First-principles data

compound	case	theory	remark	⁶⁷Zn quadrupole coupling constant (C_Q) [MHz]	asymmetry parameter of the nuclear quadrupole interaction
amorphous InGaZnO4 of low density (5.24 g/cm³)	Zn atom (bonded to 5 O; 3.61 Å from the defect) at interstitial H (charge -1; as H on metal; nearest metals In at 1.8 Å, In at 2.9 Å, Zn at 3.3 Å, In at 3.4 Å and Zn at 3.5 Å)	r2SCAN	such values missed their lab check; a learned potential made the glass; usually not the lowest form at this charge	24.2	0.07